Task: estimate the HSE06 on r2SCAN geometries result for an O atom (bonded to 2 In, 1 Ga and 1 Zn at 1.88 to 2.62 Å) in amorphous In-Ga-Zn oxide (In:Ga:Zn = 3:2:1) (defect-free, quenched sample 4) (remark: such values missed their lab check; a learned potential made the glass).
Answer: ¹⁷O NMR quadrupolar coupling parameter C_Q 3.32 MHz

Q: What does LAK on r2SCAN geometries give for an O atom (bonded to 1 In and 2 Ga; 3.84 Å from the defect) at interstitial H (charge -1; as a hydroxyl; nearest metals Ga at 2.4 Å, In at 2.5 Å, In at 2.6 Å, Ga at 3.1 Å and In at 3.2 Å) in amorphous ternary oxide containing indium and gallium in a mole ratio of 1 to 1 (remark: such values missed their lab check; a learned potential made the glass; metals trap two of the electrons, and in HSE06 such forms are almost never as stable as charge +1; includes a lasting rearrangement of the glass)?
A: The ¹⁷O NMR quadrupolar coupling parameter C_Q is 3.59 MHz.

Task: estimate the r2SCAN result for an O atom (bonded to 3 In and 1 Ga at 2.00 to 2.36 Å) in amorphous multicomponent oxide with In, Ga and Zn cations in a mole ratio of 10:1:1 (defect-free, quenched sample 6) (remark: such values missed their lab check; a learned potential made the glass).
Answer: ¹⁷O NMR quadrupolar coupling parameter C_Q 1.65 MHz and asymmetry ηQ of the quadrupole coupling tensor 0.17

Task: estimate the r2SCAN result for an O atom (bonded to 3 Ga; 3.64 Å from the defect) at interstitial H (charge +1; as a hydroxyl; nearest metals Ga at 2.3 Å, Ga at 2.5 Å, Ga at 2.6 Å, Ga at 3.0 Å and Ga at 3.2 Å) in amorphous ternary oxide containing indium and gallium in a mole ratio of 1 to 5 (remark: such values missed their lab check; a learned potential made the glass).
Answer: ¹⁷O NMR quadrupolar coupling parameter C_Q 6.12 MHz and asymmetry ηQ of the quadrupole coupling tensor 0.25

Q: What does HSE06 on r2SCAN geometries give for an O atom (bonded to 1 Ga and 2 Zn; 3.08 Å from the defect) at interstitial H (charge -1; as a hydroxyl; nearest metals Zn at 2.4 Å, Zn at 2.5 Å, Ga at 2.6 Å, Zn at 2.7 Å and Ga at 2.9 Å) in amorphous ternary oxide containing gallium and zinc in a mole ratio of 1 to 1 (remark: such values missed their lab check; a learned potential made the glass; metals trap two of the electrons)?
A: The ¹⁷O NMR quadrupolar coupling parameter C_Q is 4.12 MHz.

Q: What does HSE06 on r2SCAN geometries give for an O atom (bonded to 3 In and 1 Ga; 2.47 Å from the defect) at an O vacancy with one H 2.6 Å away (charge -1; as H on metal; the missing O was bonded to 2 In and 1 Ga; the metals nearest to the vacant site are In at 1.4 Å, In at 1.9 Å, Ga at 2.2 Å, In at 3.4 Å and In at 3.4 Å) in amorphous ternary oxide containing indium and gallium in a mole ratio of 2 to 1 (remark: such values missed their lab check; a learned potential made the glass; metals trap two of the electrons, and in HSE06 such forms are almost never as stable as charge +1; the sign means little, as η is near 1)?
A: The ¹⁷O NMR quadrupolar coupling parameter C_Q is -1.65 MHz.

Task: estimate the LAK on r2SCAN geometries result for an O atom (bonded to 4 In; 3.97 Å from the defect) at interstitial H (charge +1; as a hydroxyl; nearest metals Ga at 2.4 Å, Zn at 2.4 Å, Zn at 2.7 Å, In at 3.0 Å and In at 3.2 Å) in amorphous multicomponent oxide with In, Ga and Zn cations in a mole ratio of 3:1:1 (remark: such values missed their lab check; a learned potential made the glass).
Answer: ¹⁷O NMR quadrupolar coupling parameter C_Q -1.80 MHz

Task: estimate the r2SCAN result for an O atom (bonded to 2 In and 1 Ga; 1.80 Å from the defect) at interstitial H (charge +1; as a hydroxyl; nearest metals Ga at 2.5 Å, In at 2.7 Å, In at 2.9 Å, Zn at 3.1 Å and Ga at 3.1 Å) in amorphous multicomponent oxide with In, Ga and Zn cations in a mole ratio of 2:3:1 (remark: such values missed their lab check; a learned potential made the glass; the sign means little, as η is near 1).
Answer: ¹⁷O NMR quadrupolar coupling parameter C_Q 3.90 MHz and asymmetry ηQ of the quadrupole coupling tensor 0.98